Calculated properties

With TASK, we obtain for the (11-20) surface of MgZr2N (space group R3m) (9.8 Å film) a density of states within about 0.2 eV of the Fermi level of 0.641 states/eV per atom.

Calculations on monoclinic Cu5Au2Pd4(100) (space group #12) (19.2 Å film) with optB88-vdW yield a work function of 4.9 eV.

Calculations on Sn substituting for Si (site 5 of 8) in GeSi8C (space group Cm) (3.12% Sn) with DFT-r2SCAN yield a lattice constant a of 19.44 Å, a lattice constant b of 3.716 Å, a lattice constant c of 5.266 Å, a mean distance from the doped site to its 4 nearest neighbours of 2.520 Å and a change in volume per atom of 1.516 %.

With PET-OMat-S (machine-learned potential), we obtain for monoclinic BiCoS2 (space group #12) a bulk modulus of 84 GPa.

Calculations on Sn_Al (site 2 of 3) in orthorhombic Al4Ag3AuSr2 (space group #21) (1 in 12) with r2SCAN+SOC yield a substitution energy of -0.2 eV.

Calculations on P_i× in orthorhombic Ga3P2As (space group #31) (24-atom cell, from the pure elements) with r2SCAN+rVV10 (remark: doubtful: it includes the strain energy of another functional's geometry) yield a formation energy of 3.6 eV.

Calculations on tetragonal Cu3Rh (space group #139) with DFT-PBEsol yield a density of states within about 0.2 eV of the Fermi level of 0.696 states/eV per atom and a mean Fermi velocity of 2.253 10⁵ m/s.

Calculations on Sr3In7Ga4 (space group P-1) with DFT-r2SCAN yield a lattice constant a of 4.619 Å, a lattice constant b of 9.061 Å and a lattice constant c of 9.520 Å.

Calculations on the (010) surface of Ag2GaS3 (space group Cc) (17.9 Å film) with vdW-DF-cx yield a work function of 6.0 eV.

With DFT-r2SCAN, we obtain for Se_Sn× (next to 4 Se and 2 Te) in monoclinic Sn3TeSe3 (space group #11) (28-atom cell, from the pure elements) a formation energy of 1.1 eV.

Calculations on Va_Bi× in monoclinic BiCsO2 (space group #15) (32-atom cell) with DFT-HSE06 yield a theoretical widest gap near the Fermi level of 1.515 eV, a theoretical gap between filled and empty levels of 1.515 eV, a net spin moment of the cell of 1 μB and a largest spin moment on one atom of 0.317 μB.

Calculations on the (100) surface of Sc2Ga3AlN6 (space group C2/m) (9.1 Å film) with HISS+SOC yield an ionization energy of 5.0 eV.

Calculations on In_Ge in hexagonal Ni3BaGe2 (space group #194) (1 in 12) with DFT-r2SCAN yield a density of states within about 0.4 eV of the Fermi level of 0.614 states/eV per atom.

With mBEEF, we obtain for the (100) surface of CsRbBi2S4 (space group C2) (15.7 Å film) (remark: doubtful: it includes the strain energy of another functional's geometry) a surface energy of 0.2 J/m².

With OFR2, we obtain for Fe_W in cubic W4NbZr (space group #216) (1 in 16) a density of states within about 0.4 eV of the Fermi level of 0.716 states/eV per atom.

Calculations on As_Al× in triclinic AlIn5As6 (space group #2) (48-atom cell, from the pure elements) with PET-OMAD-S (machine-learned potential) yield a formation energy of 0.7 eV.

Calculations on tetragonal In2SrS4 (space group #97) with DFT-r2SCAN yield an onset of strong absorption (10 per μm) of 3.562 eV, a reflectance at 589 nm of 18.40 %, a refractive index at 589 nm of 2.502, an extinction coefficient at 589 nm of 0.000, a refractive index at 193 nm of 2.426 and an extinction coefficient at 193 nm of 1.939.

Calculations on the (100) surface of TaVO5 (space group P4/n) (3.4 Å film) with DFT-PBEsol (remark: doubtful: the cell's symmetry or starting geometry may have kept it from a lower structure) yield an ionization energy of 6.6 eV.

With DFT-r2SCAN, we obtain for rhombohedral ScYO3(10-11) (space group #148) (18.2 Å film) a surface energy of 1.8 J/m².

With DFT-r2SCAN, we obtain for Sb2Si3S9 (space group P63/m) an electron effective mass of 0.59 electron masses.

With rev-vdW-DF2, we obtain for orthorhombic Pb2SrF6 (space group #71) an electron effective mass of 0.74 electron masses.

Calculations on monoclinic Pt4Y2Sr3 (space group #12) with DFT-r2SCAN yield a formation energy of -0.9 eV per atom.

Calculations on the (110) surface of Na3BrI2 (space group I4/mmm) (15.7 Å film) with DFT-HSE06 yield a theoretical smallest direct gap of 4.819 eV.

Calculations on orthorhombic In2Pd3Sb(100) (space group #63) (12.2 Å film) with DFT-r2SCAN yield a density of states within about 0.2 eV of the Fermi level of 0.491 states/eV per atom.